| Compound | Space group | System | Theory | Remark | Result |
|---|---|---|---|---|---|
| Ca3Al3Ge2NbO14 | P321 | - | TASK | - | hole effective mass m_h* harmonically averaged over directions 2.656 m0 |
| In2AsP | P4/mmm | - | vdW-DF3-opt2 | doubtful: it includes the strain energy of another functional's geometry | ΔE relative to the P4/nmm configuration 5.444 meV per atom |
| HfZrVTe6 | Cm | spins alternating (001) planes | HSEsol | - | computed band-gap energy 0.00 eV |
| pyrochlore bismuth iridate | - | -1.5% biaxial strain in the (111) plane | WC | - | V/N 12.3 Å³/atom |